DFT results

InNiO3 in R3c was studied in GGA-PBEsol, where its magnetic moment equals 0.12 μB/atom. Co5GaBC in Imm2 was studied in r2SCAN meta-GGA, where its magnetic moment equals 0.60 μB/atom. MgMnBi2S4Br2 in C2/m was studied in PBEsol+U (remark: not the ground state), where its magnetic moment equals 0.50 μB/atom. rhombohedral Co3AgCu3 in R3m was studied in DFT-LDA, where its magnetic moment equals 0.69 μB/atom. Within GGA-PBEsol, Ru4Co3Au2 in Fmm2 (remark: not the ground state) is found to have a magnetic moment of 0.37 μB/atom. When FePd3 (Cu3Au type, Pm-3m) is measured, the saturation moment per atom is 1.09 μB (0 K, ordered state). Within GGA-PBEsol, tetragonal FePd3 in I4/mmm is found to have a magnetic moment of 1.00 μB/atom. Within HSE06 hybrid DFT, rhombohedral CuNi2GeO6 in R3 (remark: doubtful) is found to have a magnetic moment of 0.30 μB/atom. orthorhombic CoVO4(100) surface in Cmcm (8.1 Å thick film) was studied in HSE06 hybrid DFT (remark: doubtful), where its magnetic moment equals 0.22 μB/atom. tetragonal VCoPtPd(100) surface in I-4m2 (3.7 Å thick film) was studied in r2SCAN meta-GGA (remark: doubtful), where its magnetic moment equals 0.07 μB/atom. A thin film exposing the (001) face of LaCoGe2 (thickness ~8 Å, Fe replacing the outermost Co atoms) was studied in GGA-PBEsol, where its magnetic moment equals 0.26 μB/atom. Within r2SCAN+D3(BJ), VSnSe4 in P2/m is found to have a magnetic moment of 0.19 μB/atom. Within HSE06 hybrid DFT, TiAlBrCl5 in P1 is found to have a magnetic moment of 0.12 μB/atom. trigonal Ce2O2S(11-20) surface in P-3m1 (3.9 Å thick film) was studied in MS0, where its magnetic moment equals 0.40 μB/atom. Within r2SCAN meta-GGA, tetragonal YMn2Ga4 in I4/mmm is found to have a magnetic moment of 0.88 μB/atom. A (110) film of NaBa2RuO6 (about 12 Å thick) was studied in HSE06 hybrid DFT, where its magnetic moment equals 0.10 μB/atom. monoclinic VNbO4 in C2/c was studied in GGA-PBEsol, where its magnetic moment equals 0.33 μB/atom. Within vdW-DF, tetragonal ScMnPt2(100) surface in I4/mmm (4.1 Å thick film) is found to have a magnetic moment of 1.13 μB/atom. orthorhombic TiVO4(110) surface in Pmma (6.6 Å thick film) was studied in WC, where its magnetic moment equals 0.16 μB/atom. rhombohedral Cr2Rh2C(10-11) surface in R-3m (7.0 Å thick film) was studied in r2SCAN meta-GGA (remark: doubtful), where its magnetic moment equals 0.23 μB/atom. triclinic NiPd7Cu2Ag2 in P1 was studied in r2SCAN meta-GGA, where its magnetic moment equals 0.15 μB/atom. Within HISS, monoclinic Li3SbNi2O6(010) surface in C2/m (8.9 Å thick film) is found to have a magnetic moment of 0.33 μB/atom. Within DFT-LDA, a thin film exposing the (100) face of TiVAl2 (thickness ≈ 8 Å, indexed as {110} in the underlying tetragonal cell, Tl substituted for the outermost Al) (remark: doubtful) is found to have a magnetic moment of 0.00 μB/atom. monoclinic Fe3CoNi6(010) surface in P2_1/m (8.0 Å thick film) was studied in WC, where its magnetic moment equals 1.42 μB/atom. A two-dimensional crystal of monoclinic HfTiVSe6 in Cm (1L) was studied in HSE06+D3(BJ), where its magnetic moment equals 0.18 μB/atom. Within HSE06 hybrid DFT, trigonal Cs2FeF6(11-20) surface in P-3m1 (9.1 Å thick film) is found to have a magnetic moment of 0.44 μB/atom. The (110) surface of Zr5Fe4Co in P4/mmm (4.4 Å film) was studied in HSE06 hybrid DFT, where its magnetic moment equals 0.54 μB/atom. Within r2SCAN meta-GGA, the (001) surface of Ti2Fe3Pt4 in C2/m (23.0 Å film) (remark: doubtful) is found to have a magnetic moment of 0.97 μB/atom. Within vdW-DF2, a thin film exposing the (101) face of NbIr (thickness ~9 Å, V replacing the outermost Nb atoms) is found to have a magnetic moment of 0.33 μB/atom. Within GGA-PBEsol, tetragonal IrCo4(001) surface in I4/mmm (8.5 Å thick film) is found to have a magnetic moment of 1.34 μB/atom. The (010) surface of EuI2 in P21/c (8.1 Å film) was studied in r2SCAN meta-GGA, where its magnetic moment equals 2.33 μB/atom. Within vdW-DF-cx, monoclinic CoCuAl in P2_1/m is found to have a magnetic moment of 0.45 μB/atom. Within r2SCAN+rVV10, monoclinic Co4NiPtAl6 in C2/m is found to have a magnetic moment of 0.23 μB/atom.